Calculated properties

compound  symmetry  case  theory  remark  result
shorted PbTiO₃-based FeCAP (P4mm phase, (001) orientation) with Pt(001) electrodes  -  17 cation planes thick, ending in TiO2, fcc Pt strained to fit the film, abrupt single-domain model, with Sn in place of all the outermost cations at its top interface, at the top electrode  r2SCAN+rVV10  this method missed its lab check; carriers spilled into the film in r2SCAN+rVV10, so barriers and fields reflect a pinned band edge, not the interface; includes any change in the interface's bonding  n-type Schottky barrier for P away from the electrode relative to P toward it -1.79 eV; n-type SBH difference between polarization states (away from minus toward the electrode, scaled to large film thickness) -1.66 eV; effective screening length -0.080 angstrom
Si dangling bond backed by two C and one N near the nitrided SiO₂/4H-SiC(112̄0) interface  -  0.7 Å into the 4H-SiC from interface 2, Fermi level at the VBM of 4H-SiC, against H2 molecules  HSE06  one site in one model; not checked against measurements  formation energy of the charge state +1 defect from the hydrogen-passivated site 0.24 eV; formation energy of the charge state 0 defect from the hydrogen-passivated site 1.64 eV; formation energy of the charge state -1 defect from the hydrogen-passivated site 4.41 eV
CF₃O + H⁻ channel of DEA to gaseous CF₃OH  -  parent molecule: trifluoromethanol  PBE0-D3(BJ)//ωB97X-D3(BJ)  not checked against measurements  thermochemical threshold at 0 K 4.27 eV
Ni(100) surface carrying 4.2 adsorbed sulfur atoms per nm², with no termination before adsorption  -  simulation cell with a 0.96 nm² cross-section parallel to the surface  RPBE//r2SCAN+rVV10  its electronic state is in doubt; r2SCAN+rVV10 missed its lab check on level shifts  Φ 5.05 eV; ΔWF vs. unmodified surface 0.27 eV
CCHCH₂CHCCCH₂CO* → CH₂CCCHCH₂CHC* + CO* on Ir(111)  -  -  rev-vdW-DF2  -  length of the breaking C-C bond at the TS 2.16 angstrom; rigid-slab imaginary frequency at the first-order saddle point, given as a positive number 480 1/cm; net adsorbate charge at the transition state from Bader analysis -0.77 e; ZPE(TS) − ZPE(reactant state) -0.09 eV
amorphous TiO2 with 4.1 OH per nm²  -  reaction Hf(OiPr)4 → Hf(OiPr)3* + OiPr* (Hf(OiPr)4 = tetraisopropoxohafnium), 1.46 nm² cell, gas at 10 Pa  transition-state theory on ωB97M-V//r2SCAN+rVV10  r2SCAN+rVV10 missed its lab check on sticking probabilities; a lower path may exist; one patch of a glass that a learned potential made  log10(k/s⁻¹) from the adsorbed state at 250 °C 5.9
hydroxylated m-HfO₂(1̄11) slab with 2.3 singly coordinated and 2.3 bridge-bonded OH groups per nm² of surface  -  surface Hf atom (bonded to 6 O, and to O of the adsorbate; 1.6 Å below the adsorbate-free surface's top heavy atom; one of 3 alike) beside intact adsorbed W(CO)6, coverage 0.76 × 10¹⁴ cm⁻²  PBEsol ΔSCF on r2SCAN+rVV10 geometries  its lab check passed, but had no case like this; its calibration, in a metal, may not carry over; a bond of the surface opens; less sure for a transition metal in a compound  EB(Hf 4f7/2) (adsorbate-free surface E_vac = 0, calibrated to one experimental line) 21.05 eV
Mo(110)-(2×1)-O (θ = 1/2, 3-fold hollow sites)  -  surface Mo atom (bonded to O and 10 Mo, and to Cl of the adsorbate; 1.1 Å below the adsorbate-free surface's top heavy atom) beside intact adsorbed SiMe3Cl, coverage 0.89 × 10¹⁴ cm⁻²  RPBE ΔSCF on r2SCAN+rVV10 geometries  its lab check passed, but had no case like this; at best metastable, as a reacted form is lower  Mo 3d5/2 XPS peak position on a Fermi-referenced binding-energy scale calibrated with one measured line 228.07 eV; Mo 3d5/2 CLS relative to the substrate component 0.17 eV
ZrN  Fm3̄m, No. 225  unsupported (100) film with a thickness of 1.83 nm, made, number of atomic layers N = 8  r²SCAN  this method missed its lab check on elements' work functions  work function Φ 2.11 eV
the reaction 10 Al(CH3)2Cl(g) + TiF4(g) + 7/2 H2(g) → TiAl(s) + 4 Al(CH3)2F(g) + 5 Al(CH3)Cl2(g) + 7 CH4(g)  -  -  ωB97M-V with measured sublimation enthalpies and rev-vdW-DF2's formation energy of the solid  this method missed its lab check  enthalpy of reaction at 298 K -4.79 eV
aqueous Si-O scission with F⁻ as the etching species (Si(OSiH₃)₂F-OSiH₃ cluster for SiO₂)  -  1 M etchant, 3 more waters treated explicitly, associative channel, distinct from the lowest-lying path found  LC-ωPBE-D3(BJ)/SMD//B3LYP-D4  this method missed its lab check  Gibbs free energy of activation ΔG‡ at 25 °C for the greatest climb from the reactants or any previously reached minimum 85.9 kJ mol⁻¹
CaNi2P2  I4/mmm  -  HSE06  not checked against measurements  a-axis ρ₀λ figure of merit in the constant-mean-free-path approximation 13.5 ×10⁻¹⁶ Ω m²; ρ₀λ product along c (constant mean free path approximation) 10.8 ×10⁻¹⁶ Ω m²; ρλ averaged over directions at constant λ 12.5 ×10⁻¹⁶ Ω m²
F* on clean Nb(110)  -  coverage of 0.81 × 10¹⁴ cm⁻²  r2SCAN+rVV10  -  E_def(surface) 0.10 eV; adsorbate-slab interaction energy, excluding deformation energies -6.01 eV; non-local van der Waals contribution to the adsorption energy -0.08 eV; change in zero-point energy upon adsorption 0.05 eV; highest harmonic vibrational frequency of the adsorbate 373 1/cm
clean Mo(110) compared with amorphous SiO₂ with an OH density of 4.1 nm⁻²  -  initial uptake of MoCl5 after the inhibitor pyridine (100 Pa; a full layer wherever it stays), precursor partial pressure 10 Pa  transition-state theory on rev-vdW-DF2//r2SCAN+rVV10 (no better than guessing on published processes)  this method missed its lab check on sticking probabilities; first steps on ideal surfaces, not a film's selectivity; one patch of a glass that a learned potential made; the limits are for a further step that takes 1 s or no time; the slab has a lower form; this approach missed its lab check on selectivity; uptake on Mo(110) may be too high; uptake on SiO2 may be too low  lower bound on the uptake rate on Mo(110) relative to that on SiO₂ at 400 °C, as log10 -4.0; lower bound on the uptake rate on Mo(110) relative to that on SiO₂ at 550 °C, as log10 -5.8; log10(uptake rate on Mo(110) / uptake rate on SiO₂) at 400 °C, upper limit 2.5; log10(uptake rate on Mo(110) / uptake rate on SiO₂) at 550 °C, upper limit 2.8
NH₂-covered Si-terminated IrSi(011) (cell axes b < a < c)  -  1.57 nm² of surface per periodic cell  r2SCAN+rVV10//rev-vdW-DF2  not checked against measurements  E_f per adsorbate at 0.6 nm⁻² (average, referenced to NH₃(g) and H₂(g)) -1.07 eV; E_f per adsorbate at 2.5 nm⁻² (average, referenced to NH₃(g) and H₂(g)) -1.04 eV; E_f per adsorbate at 5.1 nm⁻² (average, referenced to NH₃(g) and H₂(g)) -1.01 eV
hydroxylated ZrO₂(1̄11) in the monoclinic phase, with 4.5 bridging OH/nm²  -  full inhibitor layer of butanal (bound by butanal + H* → C4H9O*), A = 1.33 nm², θ = 3.0 molecules nm⁻²  r2SCAN+rVV10  -  mean C-O bond length to the surface 1.37 angstrom; mean O-Zr bond length to the surface 2.34 angstrom; mean C-Zr bond length to the surface 2.83 angstrom; mean Q_Bader of a molecule's largest adsorbed fragment 0.57 e; shift in the slab cell's dipole moment on inhibitor coverage, relative to the uninhibited surface (positive end towards vacuum counted as positive) 0.45 e Å